| compound | symmetry | system | method | remark | ²⁹Si isotropic hyperfine coupling constant [MHz] | ²⁹Si anisotropic HFCC A_aniso (A∥ = A_iso + 2A_aniso) [MHz] |
|---|---|---|---|---|---|---|
| diamond cubic silicon | Fd-3m, #227 | interstitial Nb (Nb_{i}), charge +2, spin 3/2, about Td symmetry, nucleus: Si with 4 Si at 2.34 to 2.44 Å and 1 Nb at 2.49 Å, 2.49 Å from the atom with the most spin, mean of 4 alike | HSE | sensitive to the k-mesh; the isotropic part lacks core polarization | 14.2 | 0.20 |